Simulation summary

According to GGA-PBE, a (100) slab of tetragonal SrAl4 (space group I4/mmm) (8.9 Å slab) has an avg. NN distance r_NN of 2.815 angstrom, a slab thickness d between the centres of the outermost atoms of 6.994 angstrom and a minimum atomic pair distance r_min of 2.628 angstrom.

According to GGA-PBE, a (110) slab of cubic PbGe (space group F-43m) (9.1 Å slab) has an avg. NN distance r_NN of 2.776 angstrom, a slab thickness d between the centres of the outermost atoms of 7.548 angstrom and a minimum atomic pair distance r_min of 2.752 angstrom.

According to GGA-PBEsol, a thin (001)-oriented layer of Fe3Ni2 (approximately 13 Å in thickness, {100}-oriented in the parent tetragonal frame, cobalt in place of the outermost nickel) has an avg. NN distance r_NN of 2.404 angstrom, a thickness between the outermost atoms of 11.70 angstrom and a nearest-neighbor distance between a substituted site and the rest of the film of 2.370 angstrom.

According to DFT-LDA, a (100) slab of orthorhombic ZrPtSi2 (space group Pmn21) (8.1 Å slab) has an avg. NN distance r_NN of 2.518 angstrom, a slab thickness d between the centres of the outermost atoms of 6.251 angstrom and a minimum atomic pair distance r_min of 2.442 angstrom.

At the GGA-PBEsol level, a (010) slab of orthorhombic PdNiSi2 (space group Pmc21) (11.7 Å slab) shows an avg. NN distance r_NN of 2.325 angstrom, a slab thickness d between the centres of the outermost atoms of 10.51 angstrom and a minimum atomic pair distance r_min of 2.282 angstrom.

According to GGA-PBEsol, a (110) slab of tetragonal RuNiAl2 (space group P4/mmm) (4.2 Å slab) has an avg. NN distance r_NN of 2.471 angstrom, a slab thickness d between the centres of the outermost atoms of 2.146 angstrom and a minimum atomic pair distance r_min of 2.448 angstrom.

At the GGA-PBEsol level, a (100) slab of orthorhombic ZrO2 (space group Pca21) (10.5 Å slab) (remark: doubtful: the cells may differ in a second way, such as a distortion that only some of them made, so their differences needn't come from the stated change) shows an avg. NN distance r_NN of 2.029 angstrom and a minimum atomic pair distance r_min of 2.019 angstrom.

At the GGA-PBEsol level, a (11-20) slab of trigonal In3AlN4 (space group P3m1) (3.4 Å slab) shows an avg. NN distance r_NN of 1.948 angstrom, a slab thickness d between the centres of the outermost atoms of 1.976 angstrom and a minimum atomic pair distance r_min of 1.790 angstrom.

At the GGA-PBEsol level, a thin (001)-oriented layer of RuCoSi2 (~9 Å thick, outermost Ru replaced by Pd) shows an avg. NN distance r_NN of 2.339 angstrom, a thickness between the outermost atoms of 7.621 angstrom and a nearest-neighbor distance between a substituted site and the rest of the film of 2.377 angstrom.

At the GGA-PBEsol level, a (110) slab of tetragonal AgNiCuAl (space group P4mm) (8.2 Å slab) shows an avg. NN distance r_NN of 2.459 angstrom, a slab thickness d between the centres of the outermost atoms of 6.431 angstrom and a minimum atomic pair distance r_min of 2.318 angstrom.

According to GGA-PBEsol, a (111) film of MnPt3 (about 9 Å thick, with Ta for the outermost Mn) has an avg. NN distance r_NN of 2.671 angstrom, a thickness between the outermost atoms of 6.853 angstrom and a nearest-neighbor distance between a substituted site and the rest of the film of 2.656 angstrom.

At the GGA-PBE level, the (11-20) surface of GaAlP2 (space group P3m1) (7.8 Å film) shows an avg. NN distance r_NN of 2.339 angstrom, a slab thickness d between the centres of the outermost atoms of 6.190 angstrom and a minimum atomic pair distance r_min of 2.313 angstrom.